Simulation summary

According to r²SCANh, AgBi12In19O48 in P1 has a volume of 14.9 Å³/atom.